SnO2:Se (P42/mnm, 3.12% of the O sublattice, [Se] = 1.7×10²¹ cm⁻³) (dopants neutral and periodically arranged, cell fixed at undoped r2SCAN, Wyckoff site symmetry m, no SOC) was studied in LAK on r²SCAN geometries (remark: not checked against measurements; another form is close in energy, and other methods may prefer it), where its calculated centre of gravity of the lowest impurity band in the gap above the valence-band edge equals 0.32 eV, its calculated bottom of the lowest dopant-induced band in the gap, with respect to the VBM equals 0.21 eV, its calculated E_top − E_VBM of the lowest in-gap impurity band equals 0.44 eV, its occupancy of the lowest in-gap impurity band equals 100 %, its percentage of the lowest impurity band in the gap residing on Se equals 24 % and its localization on the atoms neighbouring Se of the lowest in-gap impurity band equals 10 %.